Calculations on an O atom (bonded to 1 In, 2 Ga and 1 Zn; 3.78 Å from the defect) at an O vacancy (charge +2; the missing O was bonded to 3 Ga; nearest metals Ga at 1.7 Å, Ga at 2.1 Å, Ga at 2.7 Å, Ga at 2.7 Å and In at 3.3 Å) in amorphous InGaZnO4 (cooled at 3 K/ps) with HSE06 on r2SCAN geometries (remark: such values missed their lab check; a learned potential made the glass; includes a lasting rearrangement of the glass) yield a quadrupole coupling C_Q of ¹⁷O of -3.02 MHz.

Calculations on an O atom (bonded to 1 Ga and 3 Zn; 3.73 Å from the defect) at interstitial H (charge +1; as a hydroxyl; nearest metals In at 2.5 Å, Zn at 2.5 Å, Zn at 2.5 Å, Zn at 2.7 Å and In at 2.8 Å) in amorphous In-Ga-Zn oxide (In:Ga:Zn = 1:1:4) with HSE06 on r2SCAN geometries (remark: such values missed their lab check; a learned potential made the glass; includes a lasting rearrangement of the glass) yield a quadrupole coupling C_Q of ¹⁷O of -2.72 MHz.

With DFT (r2SCAN), we obtain for an O atom (neighbours Ga at 1.91 Å (which has 5 O), In at 2.08 Å (4 O), In at 2.25 Å (6 O), In at 2.43 Å (5 O); 3.39 Å from the defect) at an O vacancy holding one H (charge +1; as H on metal; the missing O was bonded to 3 In and 1 Zn; nearest metals In at 1.9 Å, In at 2.2 Å, In at 2.3 Å, Ga at 3.5 Å and Zn at 3.5 Å) in amorphous In-Ga-Zn-O (In:Ga:Zn = 2:1:1) (remark: such values missed their lab check; a learned potential made the glass; includes a lasting rearrangement of the glass) a quadrupole coupling C_Q of ¹⁷O of -2.62 MHz and a field-gradient asymmetry η of 0.39.

Calculations on an O atom (bonded to 2 In and 2 Zn; 2.76 Å from the defect) at an O vacancy holding one H (charge -1; as H on metal; the missing O was bonded to 1 In and 2 Zn; nearest metals Zn at 1.8 Å, In at 2.1 Å, Zn at 2.8 Å, Zn at 2.8 Å and Zn at 3.0 Å) in amorphous In-Ga-Zn oxide (In:Ga:Zn = 1:3:6) with LAK on r2SCAN geometries (remark: such values missed their lab check; a learned potential made the glass; it may ionize in a larger cell; metals trap two of the electrons, and in HSE06 such forms are almost never as stable as charge +1) yield a quadrupole coupling C_Q of ¹⁷O of -1.97 MHz.

Calculations on an O atom (bonded to 3 In and 1 Ga; 2.96 Å from the defect) at interstitial H (charge -1; as H on metal; nearest metals Ga at 1.6 Å, Ga at 2.4 Å, Zn at 2.5 Å, Zn at 3.0 Å and In at 3.5 Å) in amorphous In-Ga-Zn-O (In:Ga:Zn = 2:2:1) with LAK on r2SCAN geometries (remark: such values missed their lab check; a learned potential made the glass; usually not the lowest form at this charge; includes a lasting rearrangement of the glass) yield a quadrupole coupling C_Q of ¹⁷O of 2.06 MHz.

With LAK on r2SCAN geometries, we obtain for an O atom (bonded to 1 In and 2 Ga; 3.94 Å from the defect) at an O vacancy (charge +2; the missing O was bonded to 1 Ga and 3 Zn; nearest metals Zn at 2.2 Å, Zn at 2.4 Å, Ga at 2.7 Å, Zn at 2.9 Å and In at 3.5 Å) in amorphous In-Ga-Zn-O (In:Ga:Zn = 1:2:1) (remark: such values missed their lab check; a learned potential made the glass) a quadrupole coupling C_Q of ¹⁷O of 4.06 MHz.

With HSE06 on r2SCAN geometries, we obtain for an O atom (bonded to 4 In; 3.96 Å from the defect) at interstitial H (charge -1; as a hydroxyl; nearest metals In at 2.6 Å, In at 2.7 Å, In at 2.8 Å, In at 2.9 Å and In at 2.9 Å) in amorphous form of In$_{2}$O$_{3}$ (remark: such values missed their lab check; a learned potential made the glass; it may ionize in a larger cell; metals trap two of the electrons, and in HSE06 such forms are almost never as stable as charge +1; includes a lasting rearrangement of the glass; the sign means little, as η is near 1) a quadrupole coupling C_Q of ¹⁷O of 1.60 MHz.